Calculated properties

- InNbO4 in P2/c: PET-OMAD-S (machine-learned potential) G_Hill 61.51 GPa, E_Hill 164.5 GPa, ν_H 0.337, polycrystalline longitudinal sound velocity 6.340 km/s, polycrystalline transverse sound velocity 3.142 km/s, θ_D^el 457.7 K
- ordered Cs0.5Rb0.5AgS in P4mm: PBEsol θ_D^el 174.8 K
- AgCdAlS3 in Cm: HSE06 computed smallest valence-to-conduction band gap at the same k-point 2.063 eV
- Al2Si2O7 in C2/m: r²SCAN (remark: doubtful: two programs disagree under PBEsol) min. optical phonon freq. at Γ (imag. as negative) 62.61 cm-1